r²SCAN gives WPt12 (Im-3) a mean density of states in a window of roughly ±0.4 eV centred on E_F of 1.024 states/eV per atom.